Relaxed structures from a DFT study of one H2 molecule in amorphous Ta3N5

They can include metastable forms, forms that only their symmetry keeps from distorting, and reference structures, such as a clean host or a free molecule. Many lattices were held, and may come from another functional. Learned potentials proposed many of the starting structures, and made any amorphous part.

A cell of the film with one added H2 (2 H, 70 N and 42 Ta atoms), relaxed in r2SCAN+rVV10:
114
Lattice="11.1977 0.3115 -0.0733 0.3127 11.1717 0.2316 -0.0742 0.232 11.2453" pbc="T T T"
N 9.381 9.888 0.142
Ta 9.113 6.055 0.182
N 5.84 2.701 0.312
Ta 3.931 8.363 0.352
N 0.783 2.808 0.493
Ta 3.287 5.051 0.624
N 7.192 5.218 0.59
Ta 7.934 0.329 0.768
N 10.865 7.126 1.037
N 6.818 10.145 1.009
Ta 11.421 11.121 1.088
N 1.533 0.532 1.19
N 8.168 7.523 1.33
N 9.777 1.284 1.481
N 3.776 6.647 1.527
Ta 10.415 3.53 1.825
Ta 2.309 2.331 1.935
N 3.75 3.686 1.872
Ta 9.656 8.617 1.91
Ta 5.185 10.49 2.084
N 4.048 1.093 2.229
Ta 5.523 2.554 2.188
N 0.513 9.178 2.151
N 7.205 1.375 2.333
N 9.387 5.172 2.263
N 3.727 9.094 2.286
N 0.897 4.171 2.635
Ta 7.481 5.896 2.708
N 6.379 4.235 2.91
N 9.08 10.233 3.04
Ta 0.356 6.043 3.069
Ta 9.022 1.116 3.433
Ta 2.012 9.151 3.359
N 10.404 2.611 3.547
N 6.183 7.295 3.503
Ta 4.177 6.792 3.612
N 1.921 7.135 3.694
N 9.872 7.634 3.66
N 2.191 2.138 3.848
N 5.47 10.423 4.067
Ta 3.647 0.842 4.323
N 4.013 5.201 4.55
N 5.234 2.197 4.619
N 2.461 10.639 4.586
Ta 0.636 3.33 4.716
Ta 6.77 3.655 4.749
N 7.915 5.352 4.706
Ta 9.659 9.398 4.721
N 8.136 2.252 4.823
N 0.305 5.462 4.923
Ta 6.07 8.815 4.885
N 0.531 8.943 4.991
N 4.189 8.067 5.165
N 10.217 11.373 5.262
Ta 9.591 5.801 5.671
N 8.014 9.169 5.696
Ta 1.208 7.267 5.913
N 10.207 3.99 6.004
Ta 0.981 10.626 6.001
N 0.505 1.549 6.096
N 2.007 3.72 6.118
N 3.398 1.046 6.324
Ta 9.49 2.138 6.259
N 5.681 4.083 6.406
Ta 3.599 4.79 6.393
Ta 5.011 2.032 6.716
N 10.653 7.459 6.66
N 6.449 0.682 6.825
N 5.733 9.094 6.893
N 2.76 6.417 6.997
N 2.18 8.885 7.051
Ta 4.086 8.038 7.235
Ta 1.96 2.164 7.353
N 8.104 3.131 7.395
N 8.616 6.05 7.379
Ta 7.302 10.052 7.448
Ta 6.9 5.099 7.587
N 8.934 0.637 7.766
N 3.696 3.31 7.944
H 0.468 4.815 7.868
N 0.398 10.486 7.867
N 5.604 6.483 8.101
H 1.034 5.211 8.169
Ta 9.622 7.458 8.426
Ta 7.457 1.687 8.472
N 8.741 9.211 8.72
N 2.412 0.446 8.779
N 5.394 1.608 8.872
N 3.965 9.226 8.934
Ta 1.908 9.588 8.922
N 0.77 2.662 8.993
N 11.266 8.683 9.168
Ta 10.24 10.543 9.168
N 6.731 4.238 9.332
N 6.532 10.218 9.39
Ta 4.648 10.959 9.585
Ta 4.54 3.174 9.823
N 10.394 6.236 9.795
N 7.982 7.149 9.918
Ta 0.136 4.075 10.214
Ta 6.037 6.347 10.179
Ta 1.554 1.382 10.35
N 7.936 1.682 10.428
N 4.439 5.181 10.428
N 0.493 10.991 10.471
N 1.572 5.411 10.718
Ta 0.681 7.157 10.725
N 2.169 8.428 10.696
Ta 7.493 9.089 10.654
N 3.189 2.372 10.819
Ta 7.486 3.657 10.949
N 5.663 8.035 10.965
N 9.483 4.205 11.12
N 4.259 10.6 11.405

A cell of the film with one added H2 (2 H, 70 N and 42 Ta atoms), relaxed in r2SCAN+rVV10:
114
Lattice="11.1977 0.3115 -0.0733 0.3127 11.1717 0.2316 -0.0742 0.232 11.2453" pbc="T T T"
Ta 9.133 6.033 0.179
N 5.837 2.667 0.337
Ta 3.928 8.387 0.302
N 0.791 2.807 0.503
Ta 3.3 5.043 0.623
N 7.237 5.181 0.62
Ta 7.928 0.307 0.787
N 10.875 7.151 0.995
N 6.82 10.126 1.021
Ta 11.438 11.136 1.065
N 1.549 0.55 1.167
N 8.182 7.503 1.345
N 9.798 1.288 1.48
N 3.8 6.659 1.473
Ta 10.421 3.498 1.816
N 3.761 3.697 1.906
Ta 9.653 8.634 1.887
Ta 2.315 2.35 1.95
Ta 5.172 10.483 2.087
N 4.043 1.093 2.241
Ta 5.518 2.545 2.22
N 0.501 9.229 2.177
N 7.228 1.385 2.333
N 9.459 5.193 2.258
N 3.718 9.092 2.254
N 0.914 4.131 2.616
Ta 7.488 5.889 2.711
N 6.375 4.235 2.935
Ta 0.282 5.997 2.968
N 9.064 10.233 3.024
Ta 9.04 1.099 3.434
Ta 2.008 9.132 3.356
N 6.152 7.269 3.48
N 10.405 2.614 3.567
Ta 4.135 6.796 3.565
N 1.855 7.094 3.563
N 9.91 7.662 3.629
N 2.212 2.162 3.875
N 5.457 10.418 4.07
Ta 3.658 0.828 4.335
N 2.447 10.662 4.536
N 5.262 2.192 4.602
N 3.92 5.261 4.599
Ta 0.657 3.29 4.702
N 7.985 5.314 4.658
Ta 9.658 9.393 4.705
N 8.153 2.205 4.831
Ta 6.794 3.619 4.753
N 0.283 5.422 4.874
Ta 6.026 8.791 4.888
N 0.56 8.875 5.038
N 4.097 8.106 5.096
N 10.229 11.341 5.249
H 6.708 6.666 5.591
Ta 9.61 5.703 5.719
N 7.992 9.188 5.665
Ta 1.141 7.075 5.779
N 10.234 3.927 6.046
Ta 1.036 10.577 6.024
N 0.536 1.526 6.102
N 1.975 3.794 6.172
H 6.467 6.991 6.243
N 3.398 1.095 6.316
Ta 9.496 2.069 6.268
N 5.669 4.126 6.362
Ta 3.575 4.855 6.452
Ta 5.006 2.068 6.725
N 10.677 7.375 6.677
N 6.422 0.684 6.824
N 5.683 9.092 6.898
N 2.697 6.532 6.997
N 2.32 9.261 7.047
Ta 3.916 8.2 7.192
Ta 1.944 2.208 7.344
N 8.078 3.105 7.359
N 8.604 6.019 7.402
Ta 7.273 10.051 7.425
Ta 6.902 5.045 7.616
N 8.891 0.621 7.759
N 0.33 10.478 7.87
N 3.731 3.351 7.953
N 5.65 6.399 8.22
Ta 9.626 7.434 8.412
Ta 7.426 1.69 8.482
N 8.72 9.187 8.684
N 2.426 0.494 8.786
N 5.375 1.603 8.866
N 0.795 2.736 8.983
Ta 1.852 9.727 9.017
N 3.911 9.182 9.07
N 11.253 8.691 9.158
Ta 10.178 10.534 9.178
N 6.743 4.128 9.351
N 6.535 10.218 9.385
Ta 4.658 10.942 9.586
Ta 4.56 3.181 9.834
N 10.418 6.203 9.754
N 8.01 7.144 9.944
Ta 0.146 4.09 10.231
Ta 6.071 6.329 10.204
Ta 1.576 1.432 10.366
N 7.946 1.64 10.43
N 0.508 11.008 10.438
N 4.472 5.159 10.457
N 1.597 5.42 10.699
Ta 0.702 7.171 10.689
Ta 7.477 9.073 10.651
N 3.186 2.423 10.848
N 2.09 8.526 10.779
Ta 7.49 3.606 10.984
N 5.68 8.033 10.953
N 9.492 4.188 11.123
N 9.317 10.116 11.366
N 4.277 10.641 11.407

A cell of the film with one added H2 (2 H, 70 N and 42 Ta atoms), relaxed in r2SCAN+rVV10:
114
Lattice="11.1977 0.3115 -0.0733 0.3127 11.1717 0.2316 -0.0742 0.232 11.2453" pbc="T T T"
Ta 9.144 6.066 0.174
N 5.814 2.724 0.318
Ta 3.943 8.401 0.321
N 0.673 2.697 0.494
Ta 3.313 5.045 0.664
N 7.186 5.215 0.662
Ta 7.94 0.308 0.821
N 10.87 7.2 0.929
N 6.834 10.154 1.038
N 1.638 0.542 1.147
Ta 0.298 10.872 1.169
N 8.209 7.528 1.319
N 9.827 1.307 1.517
N 3.894 6.655 1.484
Ta 10.393 3.453 1.798
Ta 2.297 2.367 1.915
Ta 9.681 8.666 1.852
N 3.766 3.715 1.957
Ta 5.17 10.496 2.084
N 4.06 1.106 2.231
Ta 5.511 2.562 2.204
N 9.491 5.233 2.21
N 0.544 9.254 2.185
N 7.251 1.435 2.334
N 3.733 9.084 2.269
N 0.921 4.073 2.573
Ta 7.525 5.866 2.759
N 6.402 4.236 2.925
Ta 0.25 5.935 2.869
N 9.078 10.278 2.996
Ta 2.028 9.075 3.381
Ta 9.043 1.116 3.472
N 1.833 7.025 3.533
N 6.234 7.269 3.535
N 10.324 2.691 3.603
Ta 4.234 6.798 3.576
N 9.963 7.725 3.579
N 2.189 2.133 3.841
N 5.498 10.43 4.058
Ta 3.648 0.847 4.322
N 2.478 10.63 4.53
N 5.26 2.185 4.577
N 4.048 5.249 4.588
N 8.024 5.238 4.638
Ta 0.643 3.246 4.708
Ta 6.807 3.564 4.74
N 11.293 5.643 4.677
Ta 9.699 9.417 4.662
N 8.146 2.142 4.936
Ta 6.1 8.829 4.878
N 4.167 8.133 5.066
N 0.583 8.84 5.095
N 10.28 11.346 5.241
Ta 1.036 6.956 5.644
N 8.055 9.212 5.655
Ta 9.572 5.573 5.8
N 0.57 1.539 6.066
N 1.982 3.872 6.133
Ta 1.112 10.547 6.055
N 10.229 3.86 6.211
N 3.377 1.13 6.297
N 5.724 4.053 6.347
Ta 9.504 1.984 6.358
Ta 3.654 4.942 6.441
Ta 5.003 2.064 6.737
N 2.603 6.595 6.73
N 10.664 7.198 6.723
N 6.357 0.639 6.814
N 5.768 9.051 6.883
Ta 4.046 8.131 7.139
N 2.38 9.297 7.106
Ta 1.954 2.295 7.303
N 8.389 6.131 7.349
Ta 7.35 10.054 7.426
N 8.084 3.023 7.512
Ta 6.721 5.153 7.618
N 8.802 0.46 7.726
N 5.22 6.365 7.773
N 3.729 3.393 7.927
N 0.368 10.604 7.898
Ta 9.567 7.379 8.378
Ta 7.4 1.577 8.512
H 1.879 6.691 8.633
N 8.719 9.133 8.739
N 2.476 0.502 8.807
N 5.348 1.637 8.872
N 0.82 2.761 8.977
Ta 1.906 9.727 8.974
N 11.265 8.721 9.13
N 3.975 9.171 9.063
H 2.245 6.41 9.237
Ta 10.244 10.483 9.192
N 6.65 4.332 9.394
N 6.595 10.276 9.398
Ta 4.69 10.917 9.58
N 10.419 6.195 9.722
Ta 4.525 3.236 9.819
N 7.932 7.07 9.918
Ta 1.604 1.434 10.329
Ta 0.107 4.064 10.252
N 4.379 5.247 10.374
Ta 6.069 6.306 10.446
N 7.923 1.676 10.457
N 0.495 11.049 10.467
Ta 0.729 7.162 10.638
Ta 7.517 9.076 10.63
N 2.118 8.497 10.774
N 3.134 2.566 10.88
Ta 7.474 3.601 10.93
N 1.491 5.338 10.966
N 5.712 8.088 10.988
N 9.437 4.216 11.126
N 9.314 10.141 11.341
N 4.289 10.643 11.407

A cell of the film with one added H2 (2 H, 70 N and 42 Ta atoms), relaxed in r2SCAN+rVV10:
114
Lattice="10.7247 0.0103 0.0659 0.0108 11.0006 0.3169 0.0662 0.3231 11.3096" pbc="T T T"
Ta 2.585 0.763 0.144
N 5.255 2.745 0.211
N 9.673 0.571 0.265
N 1.303 7.999 0.283
Ta 7.204 3.807 0.366
Ta 3.292 7.933 0.46
N 6.245 0.261 0.58
Ta 1.481 5.782 0.577
Ta 7.099 7.052 0.552
N 5.723 5.273 0.716
N 10.195 6.159 0.77
N 5.419 7.985 0.917
N 3.11 4.314 0.977
Ta 8.041 10.607 1.305
N 3.8 9.678 1.542
N 1.36 10.682 1.66
Ta 5.243 1.522 1.814
N 2.997 6.673 1.87
N 9.777 9.362 1.937
N 8.38 3.849 1.987
N 3.274 1.424 2.052
N 0.218 2.166 2.09
N 8.059 6.726 2.145
Ta 2.048 3.175 2.342
N 0.857 4.765 2.259
Ta 4.416 5.394 2.315
Ta 10.398 0.434 2.59
N 8.216 0.795 2.599
Ta 9.672 5.295 2.582
N 7.174 9.309 2.677
N 6.121 2.9 2.802
Ta 5.243 8.759 2.856
H 1.624 7.731 3.077
Ta 8.834 8.264 3.189
H 1.126 8.269 3.273
Ta 2.78 10.496 3.288
N 5.204 6.804 3.415
N 5.275 10.9 3.545
Ta 8.212 2.688 3.627
N 3.786 4.071 3.633
N 9.912 6.734 3.996
N 0.917 10.388 4.12
N 3.612 8.937 4.224
N 9.685 3.936 4.319
N 1.703 2.953 4.43
Ta 6.991 10.752 4.387
N 9.773 1.164 4.565
Ta 5.514 3.452 4.671
N 3.223 0.409 4.752
N 7.222 4.37 4.832
N 2.492 6.314 4.826
N 8.721 9.467 4.831
N 6.909 1.75 4.913
N 6.052 8.699 5.028
Ta 0.645 6.815 5.238
Ta 4.281 7.069 5.176
Ta 10.687 2.67 5.481
Ta 2.697 4.412 5.599
Ta 10.434 10.301 5.746
N 4.822 5.263 5.833
Ta 4.503 9.946 5.923
Ta 8.652 4.865 6.096
N 4.13 2.952 6.181
N 0.309 5.226 6.236
N 0.469 8.458 6.228
Ta 2.766 1.425 6.266
Ta 7.54 8.617 6.424
N 6.408 10.648 6.425
N 8.123 6.785 6.522
N 0.713 0.529 6.728
N 8.972 2.895 6.719
Ta 7.318 1.257 6.883
N 1.545 3.039 6.908
N 4.09 8.207 6.862
N 9.129 9.705 7.392
Ta 5.225 4.378 7.644
N 3.727 11.059 7.594
N 2.63 5.541 7.667
N 6.203 2.456 7.755
N 7.24 4.647 7.756
Ta 0.886 4.438 8.171
N 8.727 0.994 8.347
N 6.946 8.452 8.315
Ta 10.655 8.603 8.31
N 9.668 4.93 8.364
Ta 7.411 6.507 8.543
Ta 3.436 7.1 8.482
Ta 10.661 0.774 8.59
N 5.318 6.151 8.722
N 1.906 8.595 8.655
Ta 8.626 3.189 8.777
N 9.402 7.429 9.113
N 4.332 3.559 9.22
Ta 8.033 9.921 9.219
Ta 2.981 10.218 9.168
N 10.741 2.615 9.259
N 6.467 11.075 9.417
Ta 5.591 1.991 9.688
N 10.146 9.977 9.785
N 4.242 9.001 9.97
N 1.02 5.243 10.093
N 4.157 0.648 10.217
N 7.368 2.679 10.243
N 1.563 11.171 10.23
Ta 9.848 5.855 10.294
N 7.672 5.939 10.525
N 3.262 6.579 10.501
Ta 4.345 4.864 10.726
N 9.224 4.002 10.872
Ta 5.576 10.103 11.02
N 7.631 9.288 11.114
N 1.798 2.741 11.31
Ta 10.548 2.665 11.398
Ta 0.393 9.94 11.581

A cell of the film with one added H2 (2 H, 70 N and 42 Ta atoms), relaxed in r2SCAN+rVV10:
114
Lattice="10.7247 0.0103 0.0659 0.0108 11.0006 0.3169 0.0662 0.3231 11.3096" pbc="T T T"
Ta 2.798 0.803 0.195
N 9.623 0.657 0.308
N 1.5 2.29 0.421
Ta 10.287 2.46 0.397
Ta 7.341 3.956 0.382
N 6.39 0.351 0.52
Ta 1.436 5.714 0.623
Ta 7.001 7.13 0.615
N 5.583 5.076 0.672
N 10.158 6.071 0.8
N 5.197 7.97 0.754
N 2.979 4.254 0.988
Ta 8.079 10.5 1.15
N 3.95 10.112 1.354
N 2.92 6.797 1.554
Ta 5.279 1.442 1.748
N 8.826 3.56 1.713
N 1.378 10.696 1.746
N 9.805 9.278 1.895
Ta 4.275 5.539 2.191
N 7.972 6.556 2.19
N 3.28 1.515 2.276
N 6.406 2.905 2.432
Ta 1.961 3.069 2.436
N 0.869 4.763 2.379
N 0.08 2.031 2.57
Ta 9.709 5.253 2.579
N 7.096 9.201 2.612
Ta 10.48 0.124 2.692
N 8.401 0.503 2.686
Ta 5.101 8.878 2.684
Ta 8.804 8.177 3.137
Ta 8.374 2.398 3.316
N 5.099 6.947 3.31
Ta 2.723 10.63 3.353
N 5.287 10.946 3.522
N 3.892 4.267 3.638
N 9.998 6.756 3.942
N 3.562 9.042 4.067
N 9.32 3.936 4.333
N 0.91 10.333 4.314
Ta 7.036 10.666 4.307
Ta 5.577 3.301 4.521
N 7.026 1.839 4.703
N 1.8 2.972 4.663
N 3.161 0.479 4.808
N 2.34 6.52 4.757
N 8.74 9.293 4.787
N 9.684 1.036 5.136
Ta 4.238 7.332 5.083
N 5.95 8.731 5.102
Ta 10.614 2.782 5.428
N 6.693 4.49 5.383
Ta 0.506 6.722 5.36
Ta 2.681 4.723 5.551
Ta 4.516 10.148 5.902
Ta 10.468 10.178 6.043
N 4.241 3.134 6.072
N 0.459 4.906 6.06
Ta 2.855 1.721 6.219
Ta 8.501 4.886 6.216
N 4.456 5.789 6.227
N 6.503 10.792 6.279
Ta 7.494 8.687 6.409
N 8.183 6.842 6.543
N 0.231 8.235 6.533
Ta 7.874 1.175 6.686
N 9.087 3.016 6.809
N 3.843 8.5 6.787
N 3.922 0.362 7.232
N 1.147 2.329 7.179
N 8.796 10.1 7.285
Ta 5.464 4.381 7.428
N 2.44 5.374 7.627
N 0.901 10.592 7.577
N 6.577 2.336 7.685
N 7.373 4.677 7.93
Ta 3.6 6.91 8.133
Ta 0.811 4.287 8.249
N 9.726 5.021 8.274
N 6.924 8.543 8.3
N 8.908 1.096 8.481
N 5.448 6.219 8.512
Ta 0.31 8.665 8.508
Ta 7.42 6.648 8.561
Ta 0.136 0.916 8.7
Ta 8.595 3.189 8.852
Ta 3.067 10.346 8.94
N 4.567 3.573 8.964
N 2.172 8.334 8.979
N 9.449 7.627 9.118
H 2.681 3.274 9.184
Ta 8.132 9.927 9.208
Ta 5.646 1.895 9.45
N 10.712 2.737 9.535
N 6.627 11.074 9.544
H 2.102 3.171 9.69
N 4.428 9.073 9.682
N 4.126 0.575 9.932
N 10.163 10.057 9.884
N 0.975 5.278 10.074
Ta 9.864 5.991 10.217
N 3.383 6.297 10.243
N 1.681 11.197 10.307
N 7.046 2.947 10.376
N 7.657 6.164 10.57
N 9.141 4.15 10.67
Ta 4.31 4.51 10.781
Ta 5.46 10.12 11.024
Ta 3.304 8.019 11.054
N 7.626 9.247 11.192
N 4.516 2.548 11.391
N 1.276 8.232 11.431
Ta 0.479 9.916 11.581

A cell of the film with one added H2 (2 H, 70 N and 42 Ta atoms), relaxed in r2SCAN+rVV10:
114
Lattice="10.7247 0.0103 0.0659 0.0108 11.0006 0.3169 0.0662 0.3231 11.3096" pbc="T T T"
N 9.675 0.576 0.244
Ta 2.597 0.734 0.163
N 5.286 2.758 0.222
N 1.299 7.989 0.279
Ta 0.331 9.609 0.278
Ta 7.22 3.814 0.357
Ta 3.28 7.935 0.495
N 6.243 0.269 0.576
Ta 1.477 5.786 0.553
Ta 7.106 7.052 0.583
N 5.736 5.281 0.737
N 10.184 6.183 0.747
N 5.421 7.976 0.937
N 3.119 4.322 0.958
Ta 8.042 10.629 1.312
N 3.812 9.685 1.545
N 1.363 10.664 1.681
Ta 5.244 1.525 1.815
N 2.973 6.671 1.884
N 9.765 9.397 1.93
N 8.368 3.875 1.984
N 3.279 1.419 2.06
N 0.217 2.158 2.065
N 0.838 4.743 2.194
N 8.072 6.745 2.188
Ta 2.048 3.164 2.289
Ta 4.406 5.4 2.321
Ta 10.404 0.43 2.595
N 8.222 0.808 2.603
Ta 9.684 5.324 2.562
N 7.175 9.325 2.682
N 6.121 2.882 2.824
Ta 5.249 8.761 2.869
Ta 8.871 8.293 3.2
Ta 2.771 10.486 3.316
N 5.201 6.805 3.421
Ta 8.198 2.71 3.615
N 3.801 4.067 3.628
N 5.258 10.899 3.568
N 10.092 6.835 3.887
N 0.905 10.327 4.119
N 3.592 8.925 4.224
N 9.657 3.991 4.297
N 1.683 2.999 4.354
Ta 6.984 10.757 4.389
N 9.819 1.176 4.563
Ta 5.509 3.432 4.684
N 3.187 0.41 4.787
N 7.202 4.358 4.847
N 2.486 6.312 4.824
N 8.723 9.48 4.841
N 6.924 1.739 4.916
N 6.046 8.691 5.029
Ta 4.283 7.058 5.182
Ta 0.665 6.831 5.265
Ta 10.689 2.731 5.427
Ta 2.69 4.389 5.554
N 4.811 5.255 5.841
Ta 10.443 10.303 5.765
Ta 4.497 9.941 5.928
Ta 8.64 4.856 6.124
N 4.108 2.943 6.196
N 0.225 5.232 6.204
Ta 2.752 1.401 6.323
N 0.477 8.474 6.258
Ta 7.533 8.62 6.422
N 6.404 10.642 6.428
N 8.112 6.782 6.506
N 8.96 2.885 6.707
N 0.741 0.481 6.788
N 1.487 3.075 6.81
Ta 7.324 1.248 6.883
N 4.088 8.194 6.863
N 9.12 9.705 7.399
Ta 5.24 4.379 7.646
N 3.752 11.01 7.595
N 2.576 5.555 7.665
N 6.209 2.441 7.768
N 7.239 4.64 7.772
Ta 0.855 4.452 8.138
N 8.729 0.991 8.35
N 6.937 8.444 8.312
Ta 10.655 8.608 8.322
N 9.641 4.938 8.355
Ta 7.42 6.511 8.543
Ta 3.419 7.096 8.48
Ta 10.647 0.753 8.616
H 2.437 1.928 8.597
H 3.057 2.362 8.688
N 5.308 6.142 8.723
N 1.909 8.584 8.671
Ta 8.627 3.178 8.771
N 9.39 7.43 9.099
N 10.759 2.621 9.232
N 4.376 3.566 9.24
Ta 8.027 9.906 9.228
Ta 2.987 10.204 9.181
N 6.477 11.067 9.434
Ta 5.631 1.975 9.713
N 10.131 9.96 9.806
N 4.245 8.997 9.986
N 1.009 5.241 10.075
N 4.166 0.647 10.227
N 7.402 2.656 10.258
Ta 9.842 5.86 10.289
N 1.56 11.137 10.265
N 7.668 5.946 10.53
N 3.268 6.589 10.504
Ta 4.373 4.892 10.727
N 9.239 4.002 10.87
Ta 5.573 10.09 11.042
N 7.623 9.271 11.122
N 1.82 2.721 11.313
Ta 10.563 2.659 11.377

A cell of the film with one added H2 (2 H, 70 N and 42 Ta atoms), relaxed in r2SCAN+rVV10:
114
Lattice="11.3758 0.2414 0.0358 0.2386 11.1395 0.1394 0.037 0.1371 11.4071" pbc="T T T"
N 6.368 9.235 0.259
N 1.234 4.597 0.403
N 2.964 8.2 0.411
N 11.369 1.892 0.589
N 6.715 5.003 1.011
N 3.868 4.486 1.064
N 9.052 7.04 1.09
Ta 10.872 7.378 1.149
Ta 1.717 1.133 1.199
H 4.067 0.741 1.348
N 5.188 7.21 1.351
N 10.026 4.333 1.508
H 3.917 0.133 1.783
N 8.067 1.681 1.836
Ta 9.633 10.566 1.813
N 10.979 9.175 1.856
Ta 8.272 5.494 1.978
Ta 2.111 4.637 2.123
Ta 3.472 8.037 2.251
Ta 6.486 8.46 2.303
N 8.099 9.678 2.303
N 2.26 2.637 2.393
Ta 5.144 5.449 2.452
N 0.254 5.917 2.501
N 1.28 0.247 2.892
N 3.091 6.209 2.86
N 4.827 9.369 2.901
N 7.135 6.605 3.171
N 5.805 3.739 3.373
N 1.925 8.567 3.364
Ta 7.293 2.441 3.458
Ta 10.672 4.32 3.472
N 8.605 4.064 3.578
N 10.029 11.059 3.697
Ta 0.505 9.908 3.809
Ta 1.159 6.908 4.013
N 6.53 0.545 4.073
N 1.278 4.34 4.138
Ta 1.772 2.003 4.182
N 11.025 2.51 4.288
Ta 8.073 10.287 4.339
N 5.001 6.218 4.528
N 6.804 8.849 4.516
N 3.329 0.646 4.628
Ta 4.963 10.473 4.672
N 11.015 8.203 4.843
N 3.421 3.2 4.989
N 10.091 5.494 5.034
N 8.331 2.199 5.241
Ta 5.163 4.123 5.332
Ta 6.925 6.923 5.259
Ta 10.027 1.046 5.375
N 0.608 10.62 5.606
Ta 8.704 4.101 5.727
N 2.077 6.526 5.654
N 3.972 9.081 5.661
N 7.04 4.966 5.836
Ta 3.923 7.187 5.938
Ta 2.147 4.519 5.981
N 5.634 2.416 6.063
N 8.758 10.867 6.103
Ta 10.256 7.058 6.188
Ta 3.809 1.554 6.4
N 1.737 2.378 6.488
Ta 7.038 1.005 6.569
N 8.403 7.437 6.631
N 5.538 10.956 6.594
N 3.98 5.064 6.844
N 5.808 7.299 6.935
N 10.645 1.412 7.205
N 9.871 3.943 7.336
N 0.803 4.814 7.366
Ta 0.959 11.003 7.519
N 2.956 11.047 7.516
Ta 4.322 9.582 7.677
N 7.455 2.797 7.871
Ta 0.372 2.86 7.853
N 11.1 7.381 7.971
N 3.471 7.782 7.953
Ta 7.204 7.5 8.334
N 7.014 0.439 8.436
N 4.305 1.698 8.494
Ta 4.096 6.012 8.618
Ta 8.755 3.984 8.923
N 1.072 1.201 8.974
N 5.928 9.224 9.002
N 7.649 5.708 9.062
N 0.267 9.906 9.055
Ta 6.139 2.17 9.214
Ta 0.654 5.611 9.192
Ta 10.498 8.576 9.292
N 8.554 8.774 9.362
Ta 2.937 0.769 9.506
N 1.183 3.635 9.59
N 4.809 4.178 9.689
N 2.588 5.837 9.717
N 3.603 9.891 9.778
N 5.502 6.863 9.868
N 9.872 2.553 9.988
N 10.271 5.254 9.965
Ta 7.302 10.226 9.99
Ta 10.982 0.946 10.385
N 7.372 3.4 10.435
Ta 6.343 5.115 10.516
Ta 1.871 9.196 10.541
N 0.304 7.601 10.637
N 6.523 0.934 10.817
Ta 3.01 4.004 10.754
Ta 4.935 8.488 10.835
N 3.032 1.988 11.057
N 9.517 11.192 11.215
Ta 10.995 3.98 11.293
Ta 8.139 1.785 11.354
N 1.565 10.819 11.399

A cell of the film with one added H2 (2 H, 70 N and 42 Ta atoms), relaxed in r2SCAN+rVV10:
114
Lattice="11.3758 0.2414 0.0358 0.2386 11.1395 0.1394 0.037 0.1371 11.4071" pbc="T T T"
N 6.37 9.227 0.258
N 1.235 4.573 0.398
N 2.964 8.205 0.425
N 11.32 1.885 0.581
N 6.717 5.01 1.005
N 3.861 4.487 1.067
N 9.052 7.064 1.098
Ta 1.677 1.181 1.175
Ta 10.869 7.422 1.183
N 5.188 7.217 1.369
N 10.028 4.348 1.506
N 8.099 1.657 1.829
Ta 9.613 10.608 1.824
N 10.983 9.225 1.872
Ta 8.276 5.506 1.968
Ta 2.104 4.651 2.126
Ta 3.474 8.056 2.26
Ta 6.488 8.473 2.307
N 8.096 9.694 2.311
N 2.219 2.657 2.418
Ta 5.147 5.455 2.455
N 0.262 5.94 2.501
N 1.313 0.234 2.839
N 3.094 6.219 2.862
N 4.826 9.415 2.873
N 7.143 6.606 3.172
Ta 7.307 2.439 3.444
N 5.811 3.732 3.368
N 1.931 8.57 3.392
Ta 10.673 4.339 3.472
N 8.605 4.066 3.565
N 10.023 11.066 3.716
Ta 0.526 9.943 3.771
Ta 1.165 6.911 4.04
N 6.543 0.545 4.085
Ta 1.761 1.98 4.204
N 1.271 4.391 4.155
N 11.021 2.538 4.293
Ta 8.081 10.284 4.356
N 5.011 6.214 4.514
N 6.801 8.846 4.51
N 3.325 0.642 4.637
Ta 4.962 10.474 4.654
N 11.037 8.212 4.905
N 3.411 3.199 4.982
N 10.074 5.507 5.027
N 8.327 2.203 5.23
Ta 5.159 4.112 5.325
Ta 6.954 6.92 5.257
Ta 10.042 1.06 5.383
N 0.678 10.772 5.524
Ta 8.701 4.1 5.715
N 2.099 6.54 5.678
N 3.991 9.075 5.66
N 7.037 4.964 5.833
Ta 3.963 7.176 5.932
Ta 2.145 4.526 5.984
N 5.627 2.413 6.07
N 8.773 10.873 6.114
Ta 10.263 7.043 6.218
Ta 3.812 1.549 6.407
N 1.741 2.381 6.486
Ta 7.043 1.005 6.566
N 8.411 7.441 6.639
H 1.096 8.932 6.627
N 5.543 10.957 6.591
N 3.993 5.062 6.843
N 5.824 7.301 6.929
N 10.648 1.369 7.235
H 1.549 8.76 7.219
N 9.87 3.916 7.318
N 0.786 4.811 7.363
Ta 0.983 10.953 7.506
N 2.969 11.041 7.515
Ta 4.345 9.583 7.675
Ta 0.371 2.834 7.849
N 7.454 2.785 7.865
N 11.083 7.376 8.017
N 3.491 7.777 7.961
Ta 7.207 7.496 8.34
N 7.009 0.431 8.433
N 4.299 1.687 8.511
Ta 4.093 6.008 8.622
Ta 8.755 3.972 8.909
N 1.08 1.164 8.953
N 5.927 9.221 9.007
N 7.65 5.7 9.053
N 0.242 9.904 9.101
Ta 6.138 2.158 9.213
Ta 0.655 5.587 9.194
Ta 10.486 8.564 9.347
N 8.544 8.764 9.377
Ta 2.939 0.755 9.529
N 1.187 3.607 9.584
N 4.809 4.168 9.697
N 2.588 5.818 9.724
N 3.591 9.878 9.778
N 5.503 6.857 9.874
N 9.87 2.543 9.975
N 10.267 5.235 9.951
Ta 7.304 10.228 9.997
Ta 10.968 0.919 10.353
N 7.377 3.396 10.426
Ta 6.347 5.108 10.511
Ta 1.858 9.202 10.565
N 0.31 7.598 10.682
N 6.529 0.933 10.817
Ta 3.018 3.992 10.766
Ta 4.934 8.486 10.837
N 3.053 1.955 11.104
N 9.504 11.18 11.203
Ta 8.148 1.786 11.342
Ta 10.986 3.974 11.294
N 1.555 10.834 11.401
